Computed values

Formula, System, Theory, Remark, Mean harmonic wavenumber weighted by IR intensity [1/cm]
α-cristobalite SiO2(101) with a single-silanol density of 4.9 nm⁻², "band of the umbrella of CH3 bonded to Si (2 modes per cell) at the reacting site after the step O-H* + SiMe3(OMe) → O-SiMe2(OMe)* + CH4, cell area 1.6 nm²", PBEsol, such values missed their lab check in r2SCAN+rVV10; the product may have lower forms, 1223